Calculated properties

r²SCAN+rVV10 gives the reaction [CHO2]* + MoO2Cl2 → Cl* + [CHO2]MoO2Cl at a full inhibitor layer of HCOOH (bound by HCOOH + OH* → CHO2* + H2O; 4.1 per nm²) on a-SiO2 slab with 4.1 surface OH per nm² (1.45 nm² supercell) (remark: an unconfirmed saddle; one patch of a glass that a learned potential made; the slab has a lower form) a qB(reacting Si, TS) from Bader charge analysis of 3.29 e, a qB(reacting O, TS) from Bader charge analysis of -1.35 e, a qB(reacting Mo, TS) from Bader charge analysis of 2.55 e and a qB(reacting Cl, TS) from Bader charge analysis of -0.59 e.